DFT results

[r²SCAN] Sc3Ir2Au [P4/mmm, no. 123]: 3d-projected local density of states at the Fermi level per eV per scandium atom = 0.34, 5d-projected local density of states at the Fermi level per eV per iridium atom = 0.16, 5d-projected local density of states at the Fermi level per eV per gold atom = 0.089
[r²SCAN] Y4Fe3B6 [C2/m, no. 12]: 4d-projected local density of states at the Fermi level per eV per yttrium atom = 0.32, 3d-projected local density of states at the Fermi level per eV per iron atom = 0.50, 2p-projected local density of states at the Fermi level per eV per boron atom = 0.066
[r²SCAN] La2NiPtP2 [P-6m2]: 5d-projected local density of states at the Fermi level per eV per lanthanum atom = 0.53, 4f-projected local density of states at the Fermi level per eV per lanthanum atom = 0.045, 3d-projected local density of states at the Fermi level per eV per nickel atom = 0.18, 5d-projected local density of states at the Fermi level per eV per platinum atom = 0.14, 3p-projected local density of states at the Fermi level per eV per phosphorus atom = 0.13
[r²SCAN] LaYAg2 [P4/mmm, no. 123]: 5d-projected local density of states at the Fermi level per eV per lanthanum atom = 0.96, 4f-projected local density of states at the Fermi level per eV per lanthanum atom = 0.11, 4d-projected local density of states at the Fermi level per eV per yttrium atom = 0.80, 4d-projected local density of states at the Fermi level per eV per silver atom = 0.061
[r²SCAN] Cu3Au4Zn2 [C2/m]: 3d-projected local density of states at the Fermi level per eV per copper atom = 0.084, 5d-projected local density of states at the Fermi level per eV per gold atom = 0.061, 3d-projected local density of states at the Fermi level per eV per zinc atom = 0.005
[r²SCAN] Zr3ZnS [Cmcm, no. 63]: 4d-projected local density of states at the Fermi level per eV per zirconium atom = 1.20, 3d-projected local density of states at the Fermi level per eV per zinc atom = 0.036, 3p-projected local density of states at the Fermi level per eV per sulfur atom = 0.053
[r²SCAN] CrMnPt14 [P4/mmm, no. 123]: 3d-projected local density of states at the Fermi level per eV per chromium atom = 1.43, 3d-projected local density of states at the Fermi level per eV per manganese atom = 0.21, 5d-projected local density of states at the Fermi level per eV per platinum atom = 1.19
[r²SCAN] Sc2NbRu3 [Cmmm, no. 65]: 3d-projected local density of states at the Fermi level per eV per scandium atom = 0.17, 4d-projected local density of states at the Fermi level per eV per niobium atom = 0.22, 4d-projected local density of states at the Fermi level per eV per ruthenium atom = 0.19
[r²SCAN] AgRu2(P2O7)2 [P-1]: 4d-projected local density of states at the Fermi level per eV per silver atom = 0.010, 4d-projected local density of states at the Fermi level per eV per ruthenium atom = 1.18, 3p-projected local density of states at the Fermi level per eV per phosphorus atom = 0.013, 2p-projected local density of states at the Fermi level per eV per oxygen atom = 0.048
[r²SCAN] Ni5Pt6Ga [Immm, no. 71]: 3d-projected local density of states at the Fermi level per eV per nickel atom = 1.25, 5d-projected local density of states at the Fermi level per eV per platinum atom = 0.51, 4s-projected local density of states at the Fermi level per eV per gallium atom = 0.089, 4p-projected local density of states at the Fermi level per eV per gallium atom = 0.19
[r²SCAN] ScMg14In [P4/mmm]: 3d-projected local density of states at the Fermi level per eV per scandium atom = 2.21, 5s-projected local density of states at the Fermi level per eV per indium atom = 0.12, 5p-projected local density of states at the Fermi level per eV per indium atom = 0.48
[r2SCAN+rVV10] Ca3InBi2N [Immm, no. 71]: 3d-projected local density of states at the Fermi level per eV per calcium atom = 0.025, 5s-projected local density of states at the Fermi level per eV per indium atom = 0.085, 5p-projected local density of states at the Fermi level per eV per indium atom = 0.016, 6s-projected local density of states at the Fermi level per eV per bismuth atom = 0.001, 6p-projected local density of states at the Fermi level per eV per bismuth atom = 0.19, 2p-projected local density of states at the Fermi level per eV per nitrogen atom = 0.070